Simulation summary

orthorhombic InAlSc$_{2}$N$_{4}$ (space group Imma), Imma order with 46% unlike pairs / rev-vdW-DF2 (remark: doubtful: it includes the strain energy of another functional's geometry) / configurational energy (P2/m ordering taken as zero): 4.030 meV/atom
Ta3NbC2 (space group Cm) / WC (remark: doubtful: it includes the strain energy of another functional's geometry) / configurational energy (P2/m ordering taken as zero): -0.069 meV/atom
orthorhombic SnPb$_{2}$Se$_{3}$ (space group Fmmm) / LDA (remark: doubtful: it includes the strain energy of another functional's geometry) / configurational energy (P2/m ordering taken as zero): -1.447 meV/atom
Hf2ZrC3 (space group C2/m) / LDA (remark: doubtful: it includes the strain energy of another functional's geometry) / configurational energy (P2/m ordering taken as zero): -0.358 meV/atom
orthorhombic AlGaY$_{2}$N$_{4}$ (space group Imma), Imma order with 62% unlike pairs / LDA / configurational energy (P2/m ordering taken as zero): 73.14 meV/atom
monoclinic ordered PtS$_{0.5}$Se$_{1.5}$ (space group P2$_{1}$/m) / LAK (remark: doubtful: it includes the strain energy of another functional's geometry) / configurational energy (P2/m ordering taken as zero): -1.691 meV/atom
monoclinic ordered Ta$_{0.5}$Nb$_{0.5}$W (space group C2/m), C2/m order with 67% unlike pairs / LDA (remark: doubtful: it includes the strain energy of another functional's geometry) / configurational energy (P2/m ordering taken as zero): -3.188 meV/atom
triclinic ordered W$_{0.25}$Mo$_{0.75}$ (space group P$\bar{1}$) / TPSS (remark: doubtful: it includes the strain energy of another functional's geometry) / configurational energy (P2/m ordering taken as zero): -0.347 meV/atom
orthorhombic Al$_{2}$InScN$_{4}$ (space group Imma), Imma order with 62% unlike pairs / LDA (remark: doubtful: it includes the strain energy of another functional's geometry) / configurational energy (P2/m ordering taken as zero): 63.98 meV/atom
monoclinic MoW$_{2}$Nb (space group C2/m), C2/m order with 44% unlike pairs / GGA-PBE (remark: doubtful: it includes the strain energy of another functional's geometry) / configurational energy (P2/m ordering taken as zero): 0.305 meV/atom
trigonal Zn$_{2}$MgO$_{3}$ (space group P$\bar{3}$m1) / rigid-ion Morse (force field) / configurational energy (P2/m ordering taken as zero): -1.023 meV/atom
monoclinic ordered SnS$_{1.5}$Se$_{0.5}$ (space group Cm), P3m1 order / r2SCAN+rVV10 (remark: doubtful: it includes the strain energy of another functional's geometry) / configurational energy (P2/m ordering taken as zero): 3.245 meV/atom
triclinic PtZrS$_{4}$ (space group P$\bar{1}$) / LDA (remark: doubtful: it includes the strain energy of another functional's geometry) / configurational energy (P2/m ordering taken as zero): -32.42 meV/atom
monoclinic ordered Sn$_{0.5}$Ge$_{0.5}$Te (space group P2/m), P4/mmm order / GGA-PBEsol (remark: doubtful) / configurational energy (P2/m ordering taken as zero): 20.90 meV/atom
monoclinic BiSbTe$_{3}$ (space group Cm) / LDA (remark: doubtful: it includes the strain energy of another functional's geometry) / configurational energy (P2/m ordering taken as zero): 0.481 meV/atom
monoclinic ordered W$_{0.75}$Mo$_{0.25}$ (space group C2/m), R-3m order / GGA-PBE (remark: doubtful: it includes the strain energy of another functional's geometry) / configurational energy (P2/m ordering taken as zero): -0.209 meV/atom